When Ba3SSe2 [P-3m1] is calculated with DFT-PBEsol, the direction-averaged hole mass mh (harmonic mean) is 0.495 m_0, the shear modulus (VRH average) is 23.74 GPa, the Young's modulus E in the Hill approximation is 60.01 GPa, the stiffness matrix element C11 is 72.09 GPa and the stiffness matrix element C12 is 23.38 GPa.
We ran DFT (LDA) on Zr3Se4Te2 [P-3m1] (at the lattice parameters of Sn3Se4Te2) and found that its calculated bandgap is 0.00 eV.
When intermetallic Ba2ZnIn [Fm-3m] is calculated with SCAN+rVV10, the D(E) averaged from about 0.2 eV below to about 0.2 eV above EF is 0.758 states/eV per atom and the ⟨vF⟩ is 4.823 10⁵ m/s.
When BaGa2O4 (barium gallate) [P6322] is calculated with DFT-PBEsol, the calculated minimum direct band gap is 3.094 eV.
When Zr4RuAlC2 (zirconium ruthenium aluminum carbide) [P-6m2] is calculated with DFT-PBEsol, the stiffness matrix element C33 is 261.0 GPa, the stiffness matrix element C44 is 77.52 GPa, the polycrystalline Poisson's ratio ν (Hill average) is 0.265, the longitudinal acoustic velocity (polycrystalline average) is 6.327 km/s, the polycrystalline transverse sound velocity is 3.576 km/s and the θD^el is 469.4 K.
When intermetallic InRuIrSn [Imm2] is calculated with DFT-HSE06, the D(E) averaged from about 0.4 eV below to about 0.4 eV above EF is 0.338 states/eV per atom.
We ran DFT-HSE06 on MgZn2O3 [Immm] and found that its mass density is 5.272 g/cm^3, its average nearest-neighbour interatomic distance is 1.957 Å, its a-axis length is 2.933 Å, its cell length b is 4.504 Å, its c lattice constant is 9.684 Å and its average of the 8 shortest interatomic distances from the Mg site is 2.432 Å.
We ran DFT-PBEsol on Nb2CSi [Pmm2] (at the lattice parameters of W2CSi) and found that its D(E) averaged from about 0.2 eV below to about 0.2 eV above EF is 0.692 states/eV per atom, its ⟨vF⟩ is 3.053 10⁵ m/s, its unscreened plasma energy averaged over polarisation directions is 4.282 eV and its ⟨ρλ⟩ (orientational average) is 10.51 10⁻¹⁶ Ω m².
We ran DFT (LDA) on NbV2S3 (niobium vanadium sulfide) [R32] and found that its average volume per atom is 13.4 Å³ per atom.
We ran DFT-HSE06 on ZrPd3Si2 (zirconium palladium silicide) [P6/mmm] and found that its D(E) averaged from about 0.2 eV below to about 0.2 eV above EF is 0.781 states/eV per atom, its shear modulus (VRH average) is 53.18 GPa, its Young's modulus E in the Hill approximation is 144.6 GPa, its stiffness matrix element C11 is 211.1 GPa, its stiffness matrix element C12 is 128.1 GPa and its stiffness matrix element C13 is 146.5 GPa.
When Zr3N4 (zirconium(IV) nitride) [R-3m] is calculated with DFT-r2SCAN, the formation energy is -1.81 eV atom⁻¹.
We ran DFT (LDA) on InGaS3 (indium gallium sulfide) [P63/mmc] and found that its average volume per atom is 20.6 Å³ per atom.
When GeBi2S2Te2 [R3m] is calculated with vdW-DF3-opt1 (remark: doubtful: the gap is so narrow that the bands may be crossed or inverted), the calculated minimum direct band gap is 0.051 eV.
We ran DFT-PBEsol on Al2STeSe [Cc] (remark: doubtful) and found that its direction-averaged hole mass mh (harmonic mean) is 1.280 m_0.
We ran mBEEF on Y2H2O2SeS [Pm] (remark: doubtful) and found that its direction-averaged hole mass mh (harmonic mean) is 1.073 m_0.
When LaMoN3 [Pmc21] (+1.6% uniaxial strain along [010]) is calculated with DFT-PBEsol, the calculated minimum direct band gap is 1.091 eV.